According to r2SCAN+SOC, Fr<sub>2</sub>TlGaCl<sub>6</sub> in No. 225 has a hole mass (harmonic mean over directions) of 0.759 m_e.
According to BLYP+U+D3(BJ), CuAg<sub>2</sub>C<sub>3</sub>N<sub>3</sub>SeS<sub>2</sub> in No. 8 has a hole mass (harmonic mean over directions) of 0.644 m_e.